Simulation summary

lanthanum ferrite (110) (Pnma) grown on tungsten diselenide (0001) (P6_3/mmc) was studied in r2SCAN+rVV10 with HSE06 band edges, where its barrier height for holes going from LaFeO3 to WSe2 equals -0.995 eV and its barrier height for electrons going from WSe2 to LaFeO3 equals 1.25 eV. I41/amd NbBO4(110) on C2/m Al2O3(100) was studied in r2SCAN+rVV10 with HSE06 band edges, where its barrier height for holes going from NbBO4 to Al2O3 equals -1.09 eV and its barrier height for electrons going from Al2O3 to NbBO4 equals -3.43 eV. Within r2SCAN+rVV10 with HSE06 band edges, yttrium oxyfluoride (0001) (R-3m) grown on titanium dioxide (110) (P4_2/mnm) is found to have a barrier height for holes going from YOF to TiO2 of -0.349 eV and a barrier height for electrons going from TiO2 to YOF of 2.94 eV. Within r2SCAN+rVV10 with HSE06 band edges, terbium arsenate (100) (I4_1/amd) grown on antimony telluride (0001) (R-3m) (remark: 4f levels left out) is found to have a barrier height for holes going from TbAsO4 to Sb2Te3 of -3.95 eV and a barrier height for electrons going from Sb2Te3 to TbAsO4 of 1.84 eV. barium hexafluorostannate (11-20) (R-3) grown on ZnPdF6(12-32) (R-3) was studied in r2SCAN+rVV10 with HSE06 band edges, where its barrier height for holes going from BaSnF6 to ZnPdF6 equals -0.734 eV and its barrier height for electrons going from ZnPdF6 to BaSnF6 equals 3.12 eV. neodymium(III) sulfide (101) (Pnma) grown on rubidium selenide (110) (Fm-3m) was studied in r2SCAN+rVV10 with HSE06 band edges (remark: 4f levels left out), where its barrier height for holes going from Nd2S3 to Rb2Se equals -0.326 eV and its barrier height for electrons going from Rb2Se to Nd2S3 equals -1.53 eV. cesium lead chloride (100) (Pm-3m) grown on barium magnesium fluoride (010) (Cmc2_1), lattice match 2 was studied in r2SCAN+rVV10 with HSE06 band edges, where its barrier height for holes going from CsPbCl3 to BaMgF4 equals 4.78 eV and its barrier height for electrons going from BaMgF4 to CsPbCl3 equals -3.13 eV. R-3c RhF3(10-14) on C2/m MgV2O6(001), fit 2 was studied in r2SCAN+rVV10 with HSE06 band edges, where its barrier height for holes going from RhF3 to MgV2O6 equals 0.986 eV and its barrier height for electrons going from MgV2O6 to RhF3 equals 0.208 eV.